BaMg2Ti2O7 [Cmm2]
functional: DFT-PBEsol
volume: 11.5 Å³/atom

Cd₂Hg₂Zn₄Se₅S₃ [Pm, #6]
functional: PET-OMAD-S (machine-learned potential)
energy of formation: -0.53 eV/atom